When NaTbO2 (I41/amd) (-0.5% biaxial strain in the (001) plane) is calculated with PET-OMat-S (machine-learned potential), the E_strain is 0.484 meV/atom and the average in-plane stress (σ_xx + σ_yy)/2 (tensile > 0) is -1.101 GPa.
We ran HSE06 hybrid DFT on monoclinic In2 Sn1 (C2/m) (remark: doubtful: it relaxed to a cell whose proportions differ from the given one's by over 8%) and found that its calculated E_g is 0.0 eV.
We ran WC on trigonal Ge7 Si1 Sn4 (P3m1) ((0001) plane strained biaxially by -3%) and found that its density of electronic states g(E) within roughly 0.4 eV on either side of the Fermi level is 0.186 states/eV per atom.
When Ca4BiS2I (I4/mmm) is calculated with vdW-DF-cx, the calculated E_g is 1.0 eV.
We ran DFT (PBEsol) on tetragonal Co2 V1 Zn1 (P4/mmm) and found that its lowest zone-center optical phonon frequency (negative if imaginary) is 177.7 cm-1.
When tetragonal Ga1 La2 Ru1 Sb1 (P4/mmm) is calculated with MACE-MPA-0 (machine-learned potential), the shear modulus (VRH average) is 29.02 GPa, the Young's modulus E in the Hill approximation is 75.34 GPa, the c11 is 96.94 GPa, the c12 is 45.16 GPa, the c13 is 25.35 GPa and the c33 is 185.8 GPa.
We ran rigid-ion Morse (force field) on monoclinic O6 Si1 Ti2 (C2) and found that its energy of mixing ΔE_mix (reference states: SiO₂ and TiO₂, both in space group P3221) is 15.91 meV/atom.
We ran vdW-DF2 on trigonal Mo2 Si1 (P-3m1) and found that its cell volume per atom is 16 A^3/atom.
When tetragonal Cs1 Mg1 Sb1 (P4/nmm) is calculated with evGW0@r²SCAN, the calculated minimum direct band gap is 1.813 eV.
We ran PET-OMAD-S (machine-learned potential) on orthorhombic ordered KTlSe₀.₅S₁.₅ (Fmm2) and found that its transverse wave speed c_T in a polycrystalline solid is 1.491 km s⁻¹ and its Debye temperature (elastic) is 166.4 K.
When trigonal S1 Se5 Zr3 (P3m1) (under 1 GPa pressure) is calculated with M08-SO, the calculated minimum direct band gap is 3.935 eV.
We ran r2SCAN meta-GGA on tetragonal Cu2 Hf1 Nb1 Si4 (P4mm) (at the lattice parameters of TiNbCu₂Si₄) and found that its average nearest-neighbour interatomic distance is 2.471 Å and its Hf-site bond length averaged over the 12 nearest neighbours is 2.770 Å.